Computed values

* a free-standing (-111) film of 6 cation layers cut from monoclinic (P21/c) Hf0.5Zr0.5O2, Hf and Zr in alternate planes, 2×1 cell, bare: r2SCAN+rVV10 (remark: not checked against measurements; the k-mesh can miss a band edge) ionisation energy (mean of both faces) 6.83 eV, electron affinity (mean of both faces) 2.88 eV, calculated band gap (counting any surface states) 3.94 eV
* free-standing ZrO2 slab (parent phase: cubic Fm-3m, orientation: (110), cation layers: 5), no adsorbates, symmetry imposed: one-shot HSE06 on r2SCAN+rVV10 orbitals and geometries (remark: this method missed its lab check; keeps its phase only while its symmetry is held; the k-mesh can miss a band edge) ionisation energy (from the bulk band edge, mean of both faces) 6.32 eV
* unsupported (010) nanosheet comprising 6 cationic layers of m-HfO2 (P21/c), O → NH substitution, 2 per 26 Å² on each side: HSE06 on r2SCAN+rVV10 geometries (remark: not checked against measurements; sensitive to the arrangement of H; the k-mesh can miss a band edge) ionisation energy (mean of both faces) 6.41 eV, electron affinity (mean of both faces) 1.16 eV, calculated band gap (counting any surface states) 5.25 eV